F-terminated m-ZrO₂(1̄11) (18.0 F nm⁻²), reaction Zr* + F* + Sn(acac)2(g) → Zr(acac)* + SnF(acac)(g) at a top Zr atom (originally bonded to 6 F; already out on the surface, 6.4 Å from its lattice site), in a rebuilt form of the surface, 1.33 nm² cell by RPBE//r2SCAN+rVV10 (remark: not checked against measurements; includes a rearrangement of the surface; the surface has many rebuilt forms, and lower ones may exist; the surface is metastable, as it has a lower form) → energy change on ligand uptake -0.05 eV
β-ZrF₄(100) with one added ZrF₄ unit, reaction Zr* + DME(g) → Zr(DME)* (DME = 1,2-dimethoxyethane) at the added Zr atom (originally bonded to 6 F), 1.54 nm² cell by r2SCAN+rVV10 (remark: not checked against measurements) → energy change on ligand uptake -2.34 eV
β-ZrF₄(100) with one added ZrF₄ unit, reaction ZrH2* + F* + SiH4(g) → ZrH3* + SiH3F(g) at the added Zr atom (originally bonded to 6 F), 1.54 nm² cell by ωB97M-V//r2SCAN+rVV10 (remark: not checked against measurements) → energy change on ligand uptake 0.93 eV
α-AlF₃(011̄2) at its sixfold-coordinated site, reaction Al* + F* + SiH4(g) → AlH* + SiH3F(g) at a top Al atom (originally bonded to 6 F), 1.92 nm² cell by ωB97M-V//r2SCAN+rVV10 (remark: not checked against measurements) → energy change on ligand uptake 0.75 eV
(001) SnF₄, reaction SnH* + F* + SiH4(g) → SnH2* + SiH3F(g) at a top Sn atom (originally bonded to 6 F), 1.65 nm² cell by HSE06-D3(BJ)//r2SCAN+rVV10 (remark: not checked against measurements; a state may be metastable) → energy change on ligand uptake -0.80 eV